r²SCAN+rVV10 gives the reaction O-SnBr3* + H2O → O-SnBr2(OH)* + HBr (co-reactant's ligand exchange; following O-H* + SnBr4 → O-SnBr3* + HBr; the grafted Sn is bonded to one O of the surface) on hydroxylated α-cristobalite SiO2(101) (single silanols, 4.9 OH/nm²) (1.63 nm² supercell) a zero-point energy correction to the activation barrier from the adsorbed state of -0.15 eV, a ΔE_ZPE of the TS, referenced to infinitely separated reactants of -0.01 eV, a ΔZPE_ads (pre-reaction state) of 0.14 eV and a reaction zero-point energy change ΔZPE (infinitely separated reactants to infinitely separated products) of -0.04 eV.